First-principles data

1,3-dimethylimidazol-2-ylidene adsorbed on bare Cu(111), adsorbed without dissociation, 1.14/nm² | rev-vdW-DF2 | minimum C-Cu distance between adsorbate C and surface Cu 1.99 Å